DFT results

Crystal	Space group	System	experimental value	Functional	Remark	Result
TaNbNi₆	P4/mmm	-	-	DFT-PBE	-	electronic density of states near the Fermi level (within about 0.2 eV) 1.605 states/eV per atom; spin polarization near E_F 31.96 %; maximum site-projected spin moment 0.315 Bohr magnetons
dyscrasite (Ag₃Sb)	Pmm2	+2% biaxial strain in the (100) plane, other dimensions held	-	PW91	-	electronic density of states near the Fermi level (within about 0.2 eV) 0.321 states/eV per atom
γ′-TaCo₃	-	-	-	DFT-PBE	-	electronic density of states near the Fermi level (within about 0.2 eV) 0.994 states/eV per atom; Fermi velocity averaged over the Fermi surface 2.446 10⁵ m/s
Pt₂Bi₃	P6₃/mmc	-	-	DFT-PBE	-	electronic density of states near the Fermi level (within about 0.2 eV) 0.475 states/eV per atom
BVSe₄	Cmmm	at 15 GPa	-	DFT-r2SCAN	-	electronic density of states near the Fermi level (within about 0.2 eV) 0.377 states/eV per atom; spin polarization near E_F 49.90 %; maximum site-projected spin moment 0.670 Bohr magnetons
ZrW₃Si₄	Pmm2	-	-	SCAN	-	electronic density of states near the Fermi level (within about 0.2 eV) 0.400 states/eV per atom
TaNb₃As₂P₂	Cm	+2% biaxial strain in the (001) plane	-	DFT-r2SCAN	doubtful	electronic density of states near the Fermi level (within about 0.2 eV) 0.143 states/eV per atom
L12 PdCu₃	Pm3̄m	+1% biaxial strain in the (111) plane	-	WC	-	electronic density of states near the Fermi level (within about 0.2 eV) 0.373 states/eV per atom; Fermi velocity averaged over the Fermi surface 6.317 10⁵ m/s; strain energy 1.616 meV/atom; average in-plane stress (tensile positive) 2.818 GPa
WMoIrCoCu₄	Amm2	+1% biaxial strain in the (001) plane	-	DFT-r2SCAN	-	electronic density of states near the Fermi level (within about 0.2 eV) 0.866 states/eV per atom; strain energy 2.458 meV/atom; average in-plane stress (tensile positive) 3.152 GPa
Ce3Ga	Pm-3m	-	-	DFT-PBEsol	doubtful	electronic density of states near the Fermi level (within about 0.2 eV) 3.130 states/eV per atom; maximum site-projected spin moment 0.256 Bohr magnetons
Zr₂Ir	I4/mcm	-0.5% biaxial strain in the (001) plane	-	DFT-PBEsol	-	electronic density of states near the Fermi level (within about 0.2 eV) 1.153 states/eV per atom; strain energy 0.938 meV/atom; average in-plane stress (tensile positive) -1.524 GPa
rock-salt VC	Fm-3m	-	shear modulus = 157 GPa (298 K), Young's modulus = 422 GPa	DFT-PBE	-	electronic density of states near the Fermi level (within about 0.2 eV) 0.569 states/eV per atom; Fermi velocity averaged over the Fermi surface 4.649 10⁵ m/s; G_VRH 218.2 GPa; Young's modulus (Voigt–Reuss–Hill average) 529.1 GPa; elastic tensor component C11 648.6 GPa; elastic tensor component C12 135.9 GPa
Fe2CoPd5	P4/mmm	+1.5% biaxial strain in the (100) plane, other dimensions held	-	BLYP	-	electronic density of states near the Fermi level (within about 0.2 eV) 0.699 states/eV per atom; spin polarization near E_F -60.23 %; maximum site-projected spin moment 3.185 Bohr magnetons
PdTaNbTe₆	-	two-dimensional structure	-	DFT (LDA)	-	electronic density of states near the Fermi level (within about 0.2 eV) 0.265 states/eV per atom
C16 Zr2Ni	I4/mcm	-	-	DFT-PBEsol	-	electronic density of states near the Fermi level (within about 0.2 eV) 1.065 states/eV per atom
Ti3Co3Ge2Si	P-62m	-1% biaxial strain in the (0001) plane	-	DFT-PBEsol	doubtful: the average over energy may be far from the value at the Fermi level itself, and can even change the other way	electronic density of states near the Fermi level (within about 0.2 eV) 0.776 states/eV per atom